Calculated properties

[r2SCAN+rVV10] Tl2PbSnS4 (P21212): shear modulus = 8 GPa, Young's modulus = 22 GPa
[GGA-PBE] Na3SbS4 (I-42m, no. 121): shear modulus = 6 GPa, Young's modulus = 18 GPa
[GGA-PBE] VCr2C2 (Cmcm, no. 63): shear modulus = 94 GPa, Young's modulus = 254 GPa
[GGA-PBE] Gd2Mg3Au5 (R-3m, no. 166): shear modulus = 23 GPa, Young's modulus = 63 GPa
[r²SCAN] CaRh2Si2 (I4/mmm, no. 139): shear modulus = 84 GPa, Young's modulus = 207 GPa
[r²SCAN] Heusler LiNi2Ge (Fm-3m): shear modulus = 45 GPa, Young's modulus = 122 GPa
[r²SCAN] ScCo2Ge (Fm-3m, no. 225): shear modulus = 88 GPa, Young's modulus = 219 GPa
[GGA-PBE] Nd3CoNi2Ga3 (P-6, no. 174): shear modulus = 23.7 GPa, Young's modulus = 65 GPa
[r2SCAN+U] Na6NiCl8 (Fm-3m, no. 225): shear modulus = 15.4 GPa, Young's modulus = 38 GPa
[r²SCAN] EuYAl2O6 (Pmn2_1, no. 31): shear modulus = 125 GPa, Young's modulus = 311 GPa
[r²SCAN] SrFe2OSe2 (Pmmn, no. 59): shear modulus = 28 GPa, Young's modulus = 72 GPa
[r2SCAN+rVV10] Eu3Be4Si2As2 (P-3m1, no. 164): shear modulus = 55.1 GPa, Young's modulus = 131 GPa
[r2SCAN+U] CaMoO3 (P2_1/c, no. 14): shear modulus = 82.2 GPa, Young's modulus = 214 GPa
[GGA-PBE] Co2ZrIn (Fm-3m, no. 225): shear modulus = 72.3 GPa, Young's modulus = 187 GPa
[r²SCAN] Zr2P2TeS (P4mm, no. 99), nonmagnetic calculation: shear modulus = 30 GPa, Young's modulus = 72 GPa
[r²SCAN] T2 phase W5SiB2: shear modulus = 163 GPa, Young's modulus = 419 GPa